First-principles data

tetragonal SiS₂, -1.5% uniaxial strain along [100] by PBEsol → energy difference ΔE with respect to the unstrained lattice 0.483 meV per atom, uniaxial stress (tension positive) -0.472 GPa
Ca3PCl3 in Pm-3m, +1.2% shear strain between [110] and [001] by revTPSS → energy difference ΔE with respect to the unstrained lattice 0.251 meV per atom, τ_shear 0.255 GPa
SnSi2Ge3 in P3m1, +1% uniaxial strain along [0001] by revPBE → energy difference ΔE with respect to the unstrained lattice 0.978 meV per atom, uniaxial stress (tension positive) 1.181 GPa
Sr2HfNbO6 in I4/m, -2.25% biaxial strain in the (100) plane, other dimensions held by PET-OMat-S (machine-learned potential) → energy difference ΔE with respect to the unstrained lattice 17.66 meV per atom, average in-plane stress (tensile positive) -9.636 GPa